## Li4TaVO6 (space group C2)
r²SCAN+U results
density-of-states mass of conduction electrons: 3.6 m_0
effective density of states in the conduction band at 300 K: 1.7e+20 cm^-3
gap to the next-higher conduction band in the same spin channel: 0.90 eV
effective hole mass: 23 m_0
hole DOS effective mass: 20 m_0
effective density of states in the valence band at 300 K: 2.2e+21 cm^-3

## C$_{12}$H$_8$CdCl$_2$N$_2$ (space group C2/c)
r²SCAN+rVV10 results
shortest H–C bond length: 1.08 Å
shortest N–C bond length: 1.32 Å
C–C nearest-neighbor distance: 1.36 Å
shortest N–Cd bond length: 2.36 Å
shortest Cd–Cl bond length: 2.57 Å

## AsLaPRh$_2$ (space group P4/nmm)
r2SCAN meta-GGA results
number of electrons in occupied 4s states per As atom: 1.5
normalized first moment of the occupied As 4s projected density of states about E$_F$: -11.89 eV
number of electrons in occupied 4p states per As atom: 3.5
normalized first moment of the occupied As 4p projected density of states about E$_F$: -4.26 eV
number of electrons in occupied 3p states per P atom: 3.5
normalized first moment of the occupied P 3p projected density of states about E$_F$: -4.37 eV

## Ca$_2$S$_6$Sc$_3$ (space group C2/m)
r2SCAN meta-GGA results
C$_{44}$: 50.3 GPa
C$_{55}$: 50.6 GPa
C$_{66}$: 47.0 GPa
C$_{15}$: -14.0 GPa
C$_{25}$: 13.7 GPa
C$_{35}$: 0.1 GPa

## Sr2Pd3GeSb4 (space group P-4m2)
r2SCAN meta-GGA results
colour parameter L*: 73
CIELAB red-green coordinate a*: 2
b* value: 0.00
chroma C*: 2

## ordered BaMg$_{0.75}$Zn$_{0.25}$ (space group Pmm2)
r2SCAN meta-GGA results
number of electrons in occupied 5p states per Ba atom: 6.0
normalized first moment of the occupied Ba 5p projected density of states about E$_F$: -14.51 eV
number of electrons in occupied 3d states per Zn atom: 10
normalized first moment of the occupied Zn 3d projected density of states about E$_F$: -7.21 eV

## C$_2$InSTa$_4$ (space group P-6m2)
r2SCAN meta-GGA results
real permittivity ε′ at 633 nm: -5.1
imaginary permittivity ε″ at 633 nm: 16

## InSr$_4$Zn$_2$ (space group R-3m)
r2SCAN meta-GGA results
C$_{11}$: 39.6 GPa
C$_{12}$: 18.5 GPa
C$_{13}$: 8.8 GPa
C$_{33}$: 39.6 GPa
C$_{44}$: 14.6 GPa
C$_{14}$: -0.9 GPa

## Ag$_6$ClFSe$_2$ (space group R3)
r2SCAN meta-GGA results
mean atoms-in-molecules (AIM) basin volume for Ag: 18.6 Å3
mean atoms-in-molecules (AIM) basin volume for Se: 25.3 Å3
mean atoms-in-molecules (AIM) basin volume for Cl: 25.6 Å3
mean atoms-in-molecules (AIM) basin volume for F: 12.7 Å3

## Mn$_2$Pt$_3$Ti (space group Cmmm)
r2SCAN meta-GGA results
magnetic moment per atom: 0.22 μB/atom

## HfZrBiP (space group P63mc)
r2SCAN meta-GGA results
ε$_2$ at 3 eV excluding the intraband (Drude) term: 16
ε$_2$ at 5 eV excluding the intraband (Drude) term: 8.7

## Cu$_3$S$_3$Sb (space group P2$_1$/c)
r2SCAN meta-GGA results
ΔE(VB1–VB2): 0.04 eV

## FeWN2 (space group P63/mmc)
r²SCAN+SOC results
magnetic anisotropy energy density: 2.49 MJ/m³
magnetic anisotropy energy (MAE): 0.61 meV per magnetic atom

## CaLa$_3$Pt$_2$ (space group Pmc2$_1$)
r2SCAN meta-GGA results
position of the reflectivity dip: 410 nm
reflectivity at the dip wavelength: 27 %

## ordered Rb$_{0.5}$K$_{0.5}$OH (space group I4/m)
r²SCAN+SOC results
r2SCAN+SOC band gap: 4.77 eV

## CaTi2IrO8 (space group Cmmm)
r²SCAN shifted to the HSE06 gap results
calculated absorption edge offset above E$_g$: 0.21 eV
direct-transition absorption onset at α = 10 × 10⁴ cm⁻¹: 1.43 eV
α at 589 nm (direct transitions only): 42 per μm
ideal solar cell efficiency η (thickness L = 0.5 μm, direct absorption): 27.6 %

## CsPtRbSe$_2$ (space group Imm2)
r²SCAN+rVV10 results
shortest Pt–Se bond length: 2.49 Å
shortest Rb–Se bond length: 3.51 Å
shortest Cs–Se bond length: 3.55 Å

## Rb2KUBr6 (space group No. 12)
r²SCAN+U results
splitting between the top valence band and the next same-spin band: 0.06 eV
energy separation between the spin-up and spin-down valence-band maxima: 2.62 eV

## Zn4Ga9Al11 (space group Cmmm)
r2SCAN meta-GGA results
N(E$_F$): 0.33 per eV per atom

## Y3Ag4Ge2Si2 (space group Immm)
r2SCAN meta-GGA results
real permittivity ε′ at 633 nm: 9.0
imaginary permittivity ε″ at 633 nm: 18

## MnNi$_2$O$_6$Sn (space group R3)
r²SCAN+U results
bulk modulus B$_0$: 207 GPa

## Cr$_4$Mn (space group C2/m)
r2SCAN meta-GGA results
N(E$_F$): 0.76 per eV per atom

## AlCo$_3$Sc$_2$ (space group R-3m)
r2SCAN meta-GGA results
magnetic moment per atom: 0.00 μB/atom

## BaO$_5$SiZr (space group C2/c)
r2SCAN meta-GGA results
mean Bader charge on barium atoms: 1.62 e
mean Bader charge on zirconium atoms: 2.71 e
mean Bader charge on silicon atoms: 3.30 e
mean Bader charge on oxygen atoms: -1.53 e